Calculated properties

compound  symmetry  system  functional  calculated band-gap energy [eV]
Cs2Rb2OAt2  I4/mmm  -  LDA  0.70
Ba2Ag6In (10-11)  P-3m1  thickness t = 8.2 Å  r2SCAN  0.00
Ti8CuNi2Pt  I4/mmm  -  HSE06  0.00
YInSe2  R-3m  -  r2SCAN  1.03